Simulation summary

When boron nitride (space group P63/mmc) (layered hexagonal polymorph under tensile loading along [2-1-10], other stresses relaxed) is calculated with r2SCAN+rVV10 (remark: past the first instability in r2SCAN+rVV10), the transverse strain along [0001] at 25% tensile strain is -4.7 %, the transverse strain along [0001] at 27.5% tensile strain is -5.9 %, the transverse strain along [0001] at 30% tensile strain is -7.0 %, the transverse strain along [0001] at 32.5% tensile strain is -8.6 %, the transverse strain along [0001] at 35% tensile strain is -10.7 % and the transverse strain along [0001] at 37.5% tensile strain is -12.8 %. When FE Hf0.5Zr0.5O2(111) (Pca2_1) between (111)-oriented platinum plates with no voltage across them (6 cation planes thick, ordered alloy, fcc Pt strained to fit the film, abrupt single-domain model, polarization counted from cubic fluorite, with 1/2 O added for each outermost cation at its top interface, polarized toward the top interface) is calculated with PBEsol with a finer k-mesh on r2SCAN+rVV10 geometries (remark: not checked against measurements; an electrode reconstructed; the film became distorted at an interface; an electrode reconstructed in the reference capacitor; includes any change in the interface's reconstruction), the energy relative to the stoichiometric interface (O2 reference at 0 K, uncorrected) is -1.55 eV per O added. When the Li_i-N_O complex in wurtzite zinc oxide (lowest-energy configuration for each charge state) is calculated with DD-r2SCAN (remark: not checked against measurements), the lowest of the three principal elastic dipole components, charge +1, Fermi level pinned to the VBM (positive = lattice dilation) is 4.5 eV, the middle principal elastic dipole moment at charge +1, Fermi level at VBM (sign convention: positive expands the crystal) is 8.6 eV and the highest principal component of the elastic dipole tensor, P_max (charge state +1, Fermi level at the valence band maximum, positive for expansion of the host) is 8.7 eV. When the Ti_Hf-P_Si complex in hafnium silicate (space group I41/amd) (charge -2, spin 1/2, about C1 symmetry, nucleus: O with 1 Si at 1.62 Å, 1 Ti at 2.05 Å and 1 Hf at 2.21 Å, 2.05 Å from the atom with the most spin) is calculated with DD-PBE0 on HSE06 geometries, the isotropic hyperfine parameter a for ¹⁷O is 5.90 MHz, the electron–nuclear dipolar coupling constant T for ¹⁷O (A∥ = A_iso + 2T) is -1.28 MHz and the integrated spin magnetization in the atom's Voronoi volume is 0.015 electrons. We ran DD-r2SCAN on a Ca_Y center in bixbyite yttrium oxide (lowest-energy configuration for each charge state) (remark: not checked against measurements) and found that its ΔV_rel (q = -1, E_F = E_V) is 3.0 Å^3, its relaxation volume for q = -1, E_F at the CBM is -1.7 Å^3, its strain derivative of the defect formation energy, dE_f/dε, for biaxial tension in the (001) plane, q = -1, E_F at the VBM is -29 meV/%, its lowest slope of formation energy vs. tensile strain among defect orientations, uniaxial stress along [110], charge -1, Fermi level at the valence band maximum is -17 meV/% and its max. dE_f/dε over orientations (uniaxial stress ∥ [110], tensile ε > 0, q = -1, E_F = E_VBM) is -7 meV/%. We ran PBEsol on rescaled r2SCAN geometries on an unsupported (110) film with a thickness of 4.94 nm, made of tungsten (space group Im-3m) (22-layer slab) (remark: not checked against measurements) and found that its energy ΔE above the bulk crystalline phase (T = 0 K) is 0.143 eV/atom and its effective surface energy γ_eff at 0 K (excess energy per nominal area) is 3.58 J m⁻². When the solution-phase equilibrium C5H10NO2S⁻ + [Zn(H2O)6]²⁺ ⇌ [Zn(C5H10NO2S)(H2O)3]⁺ + 3 H2O (solvent: water) (ligand, in any protonation state: L-methioninate) is calculated with LC-ωPBE-D3(BJ)/SMD//B3LYP-D4 with no outer waters (remark: the same calculation in ωB97M-V/SMD missed its lab check; the method's mean absolute error on like measurements is 10.4 log units), the lg K for complex formation at 25 °C is 17.6. We ran HSE on a B_Mo center in alpha-molybdenum trioxide (space group Pnma) (remark: a further charge may be stable) and found that its highest stable defect charge state is 2 e and its lowest stable charge state is -3 e.